Calculated properties

When the V(F)× defect (site 6 of 8) in monoclinic Li₄Co₃OF₈ [Cm] (48-atom simulation cell) is calculated with PBEsol+U, the total magnetic moment per cell is 26 Bohr magnetons and the largest on-site spin moment is 2.719 Bohr magnetons.